r2SCAN-D4//ωB97X-D3(BJ) run on gas-phase dissociation AlF3(py) → AlF3 + pyridine, py: pyridine (remark: not checked against measurements) finished: bond dissociation energy at 0 K = 1.89 eV
transition-state theory with Eckart tunneling on PW6B95-D3(BJ)//ωB97X-D3(BJ) run on vapor-phase conversion of MoO2Cl2 and Zn(C2H5)2 into MoO2(C2H5)Cl and Zn(C2H5)Cl by exchange of ligands (remark: not checked against measurements) finished: log10 of the rate constant in cm³ molecule⁻¹ s⁻¹ (100 °C, high-pressure limit) = -15.6, log10 of the rate constant in cm³ molecule⁻¹ s⁻¹ (200 °C, high-pressure limit) = -15.7, log10 of the rate constant in cm³ molecule⁻¹ s⁻¹ (300 °C, high-pressure limit) = -15.7, log10 of the rate constant in cm³ molecule⁻¹ s⁻¹ (400 °C, high-pressure limit) = -15.7
transition-state theory on optB88-vdW//r2SCAN+rVV10 run on clean (110) facet of Mo, MoO2Cl2 adsorbed on a full inhibitor layer of hexafluoroacetylacetone (enol) (bound by Hhfac → C5HO2F6* + ½ H2; 2.6 per nm²), less one molecule per cell,, lateral cell area: 1.54 nm² (remark: not checked against measurements; with estimated vibrations) finished: Arrhenius activation energy of molecular desorption (400 °C) = 3.26 eV, log10 of the rate constant of molecular desorption in s⁻¹ (250 °C) = -13.3, log10 of the rate constant of molecular desorption in s⁻¹ (400 °C) = -6.2, log10 of the rate constant of molecular desorption in s⁻¹ (550 °C) = -1.8
HISS run on F_i in a-In-Zn-O (In:Zn = 1:3), fluoride site at q = -1, F–Zn bond lengths 2.09, 2.10 and 2.21 Å, E_F at the CBM, referenced to ½F2 (remark: a learned potential made the glass; not checked against measurements; one site in one model) finished: formation energy (charge -1) = -3.41 eV
rev-vdW-DF2//r2SCAN+rVV10 run on chlorinated m-HfO2(-111) with 9.2 Cl/nm², reaction Hf* + 4 Cl* + CH4(g) → Hf vacancy + HfCl3(CH3)(g) + HCl(g) at a top Hf atom (originally bonded to 4 O and 3 Cl), lateral cell area of 1.31 nm² (remark: r2SCAN+rVV10 missed its lab check on which materials etch; includes the strain of a crowded layer; may include a rearrangement of the surface) finished: overall reaction energy per atom removed = 2.81 eV
optB88-vdW//rev-vdW-DF2 run on the reaction CH3C(CH2)CH2* → CH3C(CH)CH2* + H* on Al/Rh-terminated RhAl(110) (remark: not checked against measurements) finished: reaction energy (each species adsorbed separately) = 0.42 eV
ωB97M-V//r2SCAN+rVV10 run on bare α-Al2O3(0001), reaction NH3 → NH2* + H* (dissociative adsorption), 1.37 nm² cell (remark: r2SCAN+rVV10 missed its lab check on barriers) finished: activation barrier (from the adsorbed state) = 0.98 eV, transition-state energy (relative to the separated reactants) = -0.79 eV, reverse barrier = 0.12 eV
HISS run on near-interfacial V_O in an amorphous Al2O3/InGaZn4O7 bilayer, both layers amorphous, within a-Al2O3, 2.1 Å beyond interface 2, first shell of 3 Al (remark: one site in one model; a metastable level in HSE06; not converged with the cell's size; the same calculation in HSE06 missed its lab check) finished: transition level above valence band of amorphous InGaZn4O7 (+1/0) = 2.80 eV
transition-state theory on r2SCAN+rVV10 run on hydrogenated amorphous silicon carbonitride (SiCN:H) with 21% H (modelled as Si46N32C26H28), one H2 molecule, at one cell's bottleneck, in a ring of 6 Si, 4 C and 2 N atoms, centred 1.34 Å from the nearest atom of the undisturbed glass, closest contact H to H 1.66 Å (remark: not checked against measurements; the glass is a bond-switching model; for the intact gas, which may also react with the glass; uncertain by an order of magnitude or more; a real film may be far more permeable) finished: log10 of the permeability in mol/(m s Pa) (that cell's, dilute gas, 25 °C) = -44.0, log10 of the permeability in mol/(m s Pa) (that cell's, dilute gas, 200 °C) = -32.8, log10 of the permeability in mol/(m s Pa) (that cell's, dilute gas, 400 °C) = -27.1
RPBE//rev-vdW-DF2 run on SiH3 adsorbed on Co/Si-terminated CoSi(100), simulation cell of 1.17 nm² in the surface plane (remark: not checked against measurements; at best metastable in rev-vdW-DF2) finished: mean formation energy per adsorbate (7.7 per nm², against SiH4(g) and H2(g)) = -0.02 eV, mean formation energy per adsorbate (10.2 per nm², against SiH4(g) and H2(g)) = 0.56 eV
r2SCAN run on Ni5Al3 (space group Cmmm), Ni-Al divacancy, with the a axis shorter than b (remark: not checked against measurements; a lower path may exist) finished: migration volume (along a) = 3.0 Å³, Vineyard attempt frequency (along a) = 2.7 THz, magnitude of the saddle's imaginary frequency (along a) = 3.2 THz
r2SCAN run on amorphous InGaZnO4 (cooled at 270 K/ps), Zn atom (bonded to 4 O at 1.88 to 2.09 Å), defect-free, quenched sample 8 (remark: such values missed their lab check; a learned potential made the glass) finished: quadrupole coupling C_Q of ⁶⁷Zn = -26.5 MHz, field-gradient asymmetry η = 0.45
CCSD(T)//PBE0-D3(BJ) run on the gas-phase reaction TeH(NEt2) → TeH + NEt2 (remark: not checked against measurements; spin-orbit coupling is treated only roughly) finished: bond dissociation enthalpy at 298 K = 169.0 kJ/mol
rev-vdW-DF2 run on the reaction CNH2* → CNH* + H* on Al-terminated θ-CuAl2(001) (remark: this method missed its lab check) finished: activation barrier from the adsorbed reactant = 1.18 eV
r2SCAN+rVV10 run on free-standing (11-20) film of 3 cation layers cut from hexagonal (P-3m1) La2O3, Miller indices referred to a 3.9 × 3.9 × 6.1 Å cell, clean surface (remark: not checked against measurements) finished: spacing between cation layers 1 and 2 (counted from the surface, mean of both faces) = 1.898 Å
RPBE-D3(0) on r2SCAN+rVV10 geometries run on one Ne atom on free-standing graphene with a 21.8° tilt boundary of pentagons and heptagons (remark: r2SCAN+rVV10 missed its lab check on the few such cases measured) finished: adsorption energy (in its physisorption well, negative if bound) = -0.031 eV